{"compound": "Sc2Ge2Se5", "space_group": "P-3m1", "method": "GGA-PBE", "conduction-band effective mass [m_0]": 0.25}
{"compound": "rhombohedral ScGaO3", "space_group": "R32, #155", "method": "GGA-PBEsol", "harmonic average of the effective mass of holes over crystal directions [m_0]": 2.843, "total-energy difference E − E(ordered R3c) [meV/atom]": 14.16}
{"compound": "W3MoGeSi7", "space_group": "Amm2", "method": "revTPSS", "remark": "doubtful: it includes the strain energy of another functional's geometry", "E_f [eV per atom]": -0.48}
{"compound": "monoclinic HfGeSiO6", "space_group": "P2, #3", "method": "GGA-PBEsol", "volume [A^3/atom]": 18.0}
{"compound": "orthorhombic InAl2As3", "space_group": "C222, #21", "system": "+1.6% strain along the [010] axis, no transverse cell relaxation", "method": "LDA", "calculated Eg [eV]": 0.83}
{"compound": "Pb2ZrGeO6", "space_group": "Amm2", "system": "-2.4% biaxial strain in the (100) plane", "method": "HSE06", "calculated Eg [eV]": 3.42}
{"compound": "PtCu3", "space_group": "Pm-3m", "system": "at 7.5 GPa", "method": "revTPSS", "volume [A^3/atom]": 11.9}
{"compound": "Cs2SnBrClI4", "space_group": "I4mm", "system": "+3% biaxial strain in the (001) plane", "method": "GGA-PBEsol", "conduction-band effective mass [m_0]": 0.29}